| crystal | symmetry | system | method | result |
|---|---|---|---|---|
| InGaAl4N6 | P3m1, trigonal | +1.5% biaxial strain in the (0001) plane, other dimensions held | DFT-PBEsol | mean nearest-neighbour (NN) spacing 1.928 Å; shortest N–neighbor distance in the first coordination shell 1.886 Å; maximum distance from N to its first-shell neighbors 2.075 Å |
| LuCd | Pm-3m, cubic | on the lattice of SmCd | DFT-PBEsol | mean nearest-neighbour (NN) spacing 3.302 Å; mean distance between the lutetium site and the 8 closest atoms 3.302 Å |
| Y2ScAlN4 | R3m, rhombohedral | +3% shear strain between [1-100] and [11-20] | DFT-PBEsol | mean nearest-neighbour (NN) spacing 2.243 Å; shortest Al–neighbor distance in the first coordination shell 2.128 Å; maximum distance from Al to its first-shell neighbors 2.248 Å |
| Bi2ScSbSe2Te4 | - | sheet, +3% biaxial strain in its plane | DFT-PBE | mean nearest-neighbour (NN) spacing 2.932 Å; separation of the outermost nuclei along the surface normal 7.028 Å; shortest Sb–neighbor distance in the first coordination shell 2.924 Å; maximum distance from Sb to its first-shell neighbors 3.341 Å |
| TaNbO5 | P21/m, monoclinic | -3.6% uniaxial strain along [010], other dimensions held | DFT-PBEsol | mean nearest-neighbour (NN) spacing 1.864 Å; shortest Ta–neighbor distance in the first coordination shell 1.853 Å; maximum distance from Ta to its first-shell neighbors 2.191 Å |
| BaAl4 | I4/mmm | -4.5% biaxial strain in the (100) plane, other dimensions held | DFT-PBE | mean nearest-neighbour (NN) spacing 2.761 Å; shortest Ba–neighbor distance in the first coordination shell 3.417 Å; maximum distance from Ba to its first-shell neighbors 3.567 Å |
| WSSe | - | two-dimensional structure, +0.75% biaxial strain in its plane | DFT-PBEsol | mean nearest-neighbour (NN) spacing 2.448 Å; separation of the outermost nuclei along the surface normal 3.225 Å; shortest W–neighbor distance in the first coordination shell 2.410 Å; maximum distance from W to its first-shell neighbors 2.523 Å |
| ZrSn2Se6 | C2/m | on the lattice of TiSn2Se6 | rev-vdW-DF2 | mean nearest-neighbour (NN) spacing 2.701 Å; mean distance between the zirconium site and the 6 closest atoms 2.699 Å |
| GeSe | - | two-dimensional structure, +2.4% uniaxial strain along a shortest lattice vector, other dimensions held | DFT-PBEsol | mean nearest-neighbour (NN) spacing 2.500 Å; separation of the outermost nuclei along the surface normal 2.630 Å; shortest Ge–neighbor distance in the first coordination shell 2.500 Å; maximum distance from Ge to its first-shell neighbors 3.049 Å |
| CsNaPb2Br6 | P4/mmm, tetragonal | on the lattice of CsNaPb2I6 | DFT-PBEsol | mean nearest-neighbour (NN) spacing 3.362 Å; mean distance between the bromine site and the 2 closest atoms 3.121 Å |
| Al3InGa2N6 | P3m1, trigonal | on the lattice of Sc3InGa2N6 | DFT-PBEsol | mean nearest-neighbour (NN) spacing 1.997 Å; mean distance between the aluminum site and the 4 closest atoms 2.025 Å |
| InAlN2 | P3m1, trigonal | +2% biaxial strain in the (0001) plane, other dimensions held | DFT-PBE | mean nearest-neighbour (NN) spacing 1.991 Å; shortest N–neighbor distance in the first coordination shell 1.893 Å; maximum distance from N to its first-shell neighbors 2.227 Å |
| Sn4SiGe3 | P3m1, trigonal | +3.6% shear strain between [0001] and [11-20] | DFT-PBE | mean nearest-neighbour (NN) spacing 2.610 Å; shortest Sn–neighbor distance in the first coordination shell 2.643 Å; maximum distance from Sn to its first-shell neighbors 2.863 Å |
| Sn5S2Se2Te | R-3m, rhombohedral | on the lattice of Ge5S2Se2Te | DFT-PBEsol | mean nearest-neighbour (NN) spacing 2.750 Å; mean distance between the tin site and the 6 closest atoms 2.774 Å |
| Hf3TiN4 | P21/m, monoclinic | +2.4% biaxial strain in the (100) plane, other dimensions held | DFT-PBEsol | mean nearest-neighbour (NN) spacing 2.217 Å; shortest Ti–neighbor distance in the first coordination shell 2.176 Å; maximum distance from Ti to its first-shell neighbors 2.324 Å |
| GaB3N2As2 | R3m, rhombohedral | on the lattice of GaB3N2P2 | rev-vdW-DF2 | mean nearest-neighbour (NN) spacing 1.715 Å; avg. 1NN shell distance (As site) 1.946 Å |